According to HSE, Sn_Ga with added F near the a-HfO$_{2}$/a-InGaZnO$_{4}$ interface (distance from interface 1 into the amorphous InGaZnO$_{4}$: 2.9 Å) (remark: one site in one model; its depth differs with its charge; not checked against measurements) has a fluorine binding energy with respect to interstitial F 5.0 Å into amorphous InGaZnO$_{4}$ (positive = bound), Fermi level at the valence-band maximum of amorphous InGaZnO$_{4}$ of 0.62 eV, an E$_{bind}$ (> 0 if bound) relative to interstitial F 5.0 Å into amorphous InGaZnO$_{4}$, E$_{F}$ at mid-gap (a-InGaZnO$_{4}$) of 0.62 eV and a F binding energy relative to interstitial F 5.0 Å into a-InGaZnO$_{4}$, positive if bound, E$_{F}$ at the CBM of a-InGaZnO$_{4}$ of 0.62 eV.